{"formula": "Sr3PbH2", "sg": "Cmcm", "case": "on the lattice of Ca3PbH2", "xc": "SevenNet-l3i5 (machine-learned potential)", "incompressibility [GPa]": 50}
{"formula": "Li5PTe", "sg": "P4/mmm", "xc": "r²SCAN", "incompressibility [GPa]": 35}
{"formula": "TaCoIr", "sg": "P63/mmc", "xc": "MACE-MPA-0 (machine-learned potential)", "incompressibility [GPa]": 320}
{"formula": "W3Ag2Ni", "sg": "P4/mmm", "xc": "PBEsol", "incompressibility [GPa]": 234}
{"formula": "Ba2CdSeO6", "sg": "Fm-3m", "xc": "BEEF-vdW", "incompressibility [GPa]": 107}
{"formula": "TiCu6Al", "sg": "Pmm2", "xc": "PET-OMat-S (machine-learned potential)", "incompressibility [GPa]": 138}
{"formula": "Nb6NiAg", "sg": "Pm-3", "xc": "SevenNet-l3i5 (machine-learned potential)", "incompressibility [GPa]": 183}
{"formula": "Sr4Zn", "sg": "I4/mmm", "xc": "PET-OMAD-S (machine-learned potential)", "incompressibility [GPa]": 15}
{"formula": "TaWN2", "sg": "Imm2", "xc": "MACE-MPA-0 (machine-learned potential)", "incompressibility [GPa]": 398}
{"formula": "KLiZnTe2", "sg": "I-4m2", "xc": "PET-OMAD-S (machine-learned potential)", "incompressibility [GPa]": 23}
{"formula": "Mn3FeNi4", "sg": "P2/m", "xc": "PET-OMat-S (machine-learned potential)", "incompressibility [GPa]": 147}
{"formula": "CuInBr4", "sg": "I-4", "xc": "AM05", "incompressibility [GPa]": 5}
{"formula": "In2Al4As5P", "sg": "P3m1", "xc": "r²SCAN", "incompressibility [GPa]": 71}
{"formula": "ordered AlP0.2As0.6Sb0.2", "sg": "Imm2", "case": "on the lattice of Ga5PAs3Sb", "xc": "PET-OMAD-S (machine-learned potential)", "incompressibility [GPa]": 70}
{"formula": "Ca4Au3Sb", "sg": "I4/mmm", "xc": "PET-MAD-S 1.6 (machine-learned potential)", "incompressibility [GPa]": 48}
{"formula": "Li3N", "sg": "Pm-3m", "xc": "PBEsol", "incompressibility [GPa]": 42}